Crystal & Space group & Method & Remark & HfZrGe$_2$O$_8$–HfZrTi$_2$O$_8$ mixing energy (I$\bar{4}$ endmembers as reference) [meV atom⁻¹] \\
\hline
TiZrHfGeO$_8$ & No. 82 & PBEsol+U & doubtful: it includes the strain energy of another functional's geometry & -8.100 \\